DFT results

bimolecular gas-phase exchange WH2(O)Cl2 + BH3 → WH3(O)Cl + BH2Cl; collision-limit rate theory on ωB97M-V//ωB97X-D3(BJ) (remark: not checked against measurements; no saddle was found, and the real rate may be far lower); log10 of an upper bound on the reaction probability per collision (100 °C, high-pressure limit): -0.1; log10 of an upper bound on the reaction probability per collision (200 °C, high-pressure limit): -0.1; log10 of an upper bound on the reaction probability per collision (300 °C, high-pressure limit): -0.1; log10 of an upper bound on the reaction probability per collision (400 °C, high-pressure limit): -0.1
gas-phase reaction between Si(OCH3)4 and atomic Br yielding Si(OCH2)(OCH3)3 and HBr by abstraction; collision-limit rate theory on ωB97M-V//ωB97X-D3(BJ) (remark: no saddle was found, and the real rate may be far lower); log10 of an upper bound on the reaction probability per collision (100 °C, high-pressure limit): -4.3; log10 of an upper bound on the reaction probability per collision (200 °C, high-pressure limit): -2.9; log10 of an upper bound on the reaction probability per collision (300 °C, high-pressure limit): -2.0; log10 of an upper bound on the reaction probability per collision (400 °C, high-pressure limit): -1.3